Simulation summary

When Al(CH3)2Cl* → Al(CH3)Cl* + CH3* over NiAl(110) terminated by Al and Ni, Cl precoverage 7.5 nm⁻² (periodic surface cell of 0.94 square nanometres) is calculated with harmonic transition-state theory on rev-vdW-DF2 (remark: this method missed its lab check on clean surfaces' barriers; only an estimate, as no saddle converged; may be too fast, as any rise to the separated fragments isn't counted), the common logarithm of the reaction probability per surface collision from the gas phase at 300 °C, layer blocking not included is -11.1. We ran rev-vdW-DF2 on the reaction SiH3Cl* → SiH2Cl* + H* on Si-terminated PtSi(011) (axes b < a < c) precovered with 3.8 CH2CHCH2 per nm² (periodic surface cell of 1.58 square nanometres) (remark: not checked against measurements) and found that its reaction energy at infinite separation of the adsorbed species is -0.55 eV. We ran PBEsol on rescaled r2SCAN geometries on an added chlorine atom in amorphous Al60Ti40 (mean of the supercells, without zero-point correction) (remark: not checked against measurements; a site's energy may be too low, if the glass itself settled; a most stable site has a host atom moved to another place, and a lower one may have been missed; the glass itself settled at a site, which makes this unsure; the chain of hops may not join up in DFT; for H in metallic glasses such barriers are mostly above the measured ones; a learned potential made the glass) and found that its diffusion energy barrier is 2.09 eV. We ran B2GP-PLYP-D3(BJ)//ωB97X-D3(BJ) on the gas-phase ion-pair formation e⁻ + GaCl2(hmds) → GaCl2⁻ + hmds⁺ (rearranged) + e⁻ (hmds: bis(trimethylsilyl)amido) (remark: not checked against measurements) and found that its 0 K thermochemical limit for the reaction is 6.63 eV. When CF3CO(a) → CCF3(a) + O(a) on the Ir(111) surface with a preadsorbed oxygen density of 5.8 atoms/nm² (periodic surface cell of 1.03 square nanometres) is calculated with harmonic transition-state theory on optB88-vdW//rev-vdW-DF2 (remark: the same calculation in rev-vdW-DF2 missed its lab check on clean surfaces' barriers; the barrier may be too high, as the path starts above the reactants' lowest state), the log₁₀ of the forward rate constant k_f (s⁻¹) at 200 °C is -7.5, the log₁₀ of the forward rate constant k_f (s⁻¹) at 300 °C is -3.9, the log₁₀ of the forward rate constant k_f (s⁻¹) at 400 °C is -1.4 and the log10 k_b (s⁻¹ per site, unit coverages) at 300 °C is -1.6. We ran LAK on r2SCAN geometries on an O atom (bonded to 2 In and 1 Zn; 3.98 Å from the defect) at interstitial H (charge -1; as H on metal; nearest metals In at 1.9 Å, In at 2.0 Å, In at 2.9 Å, Zn at 3.1 Å and Zn at 3.4 Å) in amorphous indium zinc oxide with an atomic In:Zn ratio of 5:1 (remark: such values missed their lab check; a learned potential made the glass; usually not the lowest form at this charge) and found that its oxygen-17 quadrupolar coupling C_Q is 2.68 MHz. We ran r2SCAN on HSE06 geometries on Mg on C's site next to Sn on C's site in C in Fd-3m (charge +1, spin 1/2, about Cs symmetry, nucleus: C with 3 C at 1.49 to 1.61 Å, 1 Mg at 1.87 Å and 1 Sn at 2.31 Å, 3.11 Å from the atom with the most spin, mean of 2 alike) and found that its Voronoi atomic spin population ρ is 0.127 electrons. When the band of the symmetric Hf-O stretch of OH bonded to two Hf (mixed with the Hf-O stretch of OH bonded to Hf; one mode per cell) at the reacting site before the step O-H* + MoO2Cl2 → O-MoO2Cl* + HCl on amorphous HfO2 with 6.7 OH per nm² (1.2 nm² cell) is calculated with r2SCAN+rVV10 (remark: not checked against measurements; one small patch, and a learned potential made the glass; less sure, as it couples to atoms that were held), the out-of-plane IR intensity per cell is 19 km/mol. We ran rev-vdW-DF2 on loss of one I atom from adsorbed SiBrI3 to the surface, forming SiBrI2* and I*, on Si-terminated Mo5Si3(110) (remark: not checked against measurements) and found that its reaction energy at infinite separation of the adsorbed species is -0.56 eV. When the reaction Hf* + 4 F* + 3 Hacac(g) → Hf vacancy + HfF(acac)3(g) + 3 HF(g) at a top Hf atom (originally bonded to 6 F; already out on the surface, 6.3 Å from its lattice site) on fluorinated monoclinic HfO2(-111), with 18.3 F per nm² (in a rebuilt form of the surface, 1.31 nm² cell) is calculated with rev-vdW-DF2//r2SCAN+rVV10 (remark: r2SCAN+rVV10 missed its lab check on which materials etch; the surface has many rebuilt forms, and lower ones may exist; the surface is metastable, as it has a lower form), the overall ΔE per removed atom is 2.03 eV. When a Ga atom (bonded to 5 O at 1.87 to 1.97 Å) in amorphous gallium zinc oxide with an atomic Ga:Zn ratio of 5:1 (quenched sample no. 6, free of defects) is calculated with r2SCAN with semicore states (remark: such values missed their lab check; a learned potential made the glass), the ⁷¹Ga quadrupole coupling C_Q (eQV_zz/h) is 13.6 MHz. When the etch step H(g) → H (on the site's neighbour Si), with the surface's Si-Si parted (the first reaction of H• near the Si-Si back bond of (*Ge)(*GeF)(*Si)SiF) on Si0.5Ge0.5(100)-2×1 with one F saturating the dangling bond of each dimer atom (near the site: one Si that starts bonded to Si at 2.35, Si at 2.36, Si at 2.37 and Ge at 2.40 Å, 1.22 nm² cell) is calculated with rev-vdW-DF2//r2SCAN+rVV10 (remark: not checked against measurements; one random arrangement of the alloy), the ΔE_rxn from isolated reactants to product is -1.13 eV.